Calculated properties

According to rev-vdW-DF2//r2SCAN+rVV10, the etch reaction HfF4(s) + C2H6(g) → HfF3(C2H5)(g) + HF(g) of bulk solid phase of HfF4 (C2/c) (remark: only r2SCAN+rVV10 has a lab check's verdict) has an overall reaction energy, normalized per atom removed of 4.25 eV.